compound & theory & remark & Gibbs free energy change on adsorption (harmonic) at 200 °C and 10 Pa [eV] & Gibbs free energy change on adsorption (harmonic) at 300 °C and 10 Pa [eV] & Gibbs free energy change on adsorption (harmonic) at 400 °C and 10 Pa [eV] \\
\hline
BHCl2/Cu(111) adsorption system & rev-vdW-DF2 & this method missed its lab check on binding energies & 0.55 & 0.79 & 1.04 \\